Calculated properties

1. α-cristobalite SiO2(101) at a hydroxyl coverage of 4.9 nm⁻² (one OH per silanol Si), reaction O-SiHCl2* + H2O2 → O-SiHCl(OOH)* + HCl (co-reactant's ligand exchange; following O-H* + SiHCl3 → O-SiHCl2* + HCl; the grafted Si is bonded to one O of the surface), computational cell spanning 1.63 nm^2: r2SCAN+rVV10 (remark: not checked against measurements) adsorption energy before reaction (negative if bound) -0.67 eV, reaction energy (from the separated reactants to the separated products) -0.19 eV, reaction energy (from the separated reactants to the separated products, at the best site found) -0.31 eV, reaction energy (from the separated reactants to the adsorbed products, before desorption) -0.56 eV, desorption energy of the gaseous product 0.37 eV
2. clean AlN(10-10), reaction GeH4(g) → GeH3* + H* (dissociative adsorption; GeH3 goes to the N atom and H to the Al atom) at two bonded surface atoms (bare Al and bare N), 1.23 nm² cell: RPBE//r2SCAN+rVV10 (remark: not checked against measurements) adsorption energy before reaction (negative if bound) -0.04 eV, reaction energy (from the separated reactants to the product) -1.25 eV, reaction energy (from the separated reactants to the product, at the best site found) -1.70 eV
3. H/Si(110) surface, H-covered everywhere but the reaction site, reaction SiH3CH3(g) → SiH2CH3* + H* (dissociative adsorption) at two top atoms that face each other across a trough (bare Si and bare Si), 1.25 nm² simulation cell: HSE06-D3(BJ)//r2SCAN+rVV10 (remark: not checked against measurements) adsorption energy before reaction (negative if bound) -0.40 eV, reaction energy (from the separated reactants to the product) -2.57 eV
4. (0001) surface of β-Si3N4 covered with NH2 (6.0 nm⁻²) and NH (6.0 nm⁻²), reaction N-H* + AlH3(NMe3) → N-AlH2(NMe3)* + H2 (first ligand exchange), computational cell spanning 1.50 nm^2: HSE06-D3(BJ)//r2SCAN+rVV10 (remark: not checked against measurements) adsorption energy before reaction (negative if bound) -0.90 eV, reaction energy (from the separated reactants to the separated products) -1.10 eV, reaction energy (from the separated reactants to the adsorbed products, before desorption) -1.17 eV, desorption energy of the gaseous product 0.07 eV
5. Br/Ge(100)-(2×1) with Br-Ge-Ge-Br dimers, etch step (*Ge)GeBr3 + HCl(g) → *GeH + GeBr3Cl(g) (HCl breaking the last Ge-Ge back bond; once the site has reacted with 2 Br2), lateral cell size: 1.28 nm²: r2SCAN+rVV10 (remark: not checked against measurements; includes the strain of a crowded layer) adsorption energy before reaction (negative if bound) -0.19 eV
6. (0001) surface of fluorinated α-Al2O3, 15.3 F atoms/nm², ligand transfer F* + AlCl(CH3)2 → CH3* + AlFCl(CH3), which hands CH3 to a top Al atom (originally bonded to 3 O and 3 F; already with 2 CH3 in place of as many F), in-plane supercell area: 1.37 nm2: r2SCAN+rVV10 (remark: not checked against measurements) adsorption energy before reaction (negative if bound) -0.46 eV
7. clean rutile TiO2(110), reaction MeOH → OMe* + H* (dissociative adsorption), 1.15 nm² simulation cell: r2SCAN+rVV10 (remark: not checked against measurements; sensitive to the slab's thickness) adsorption energy before reaction (negative if bound) -1.38 eV, reaction energy (from the separated reactants to the product) -1.55 eV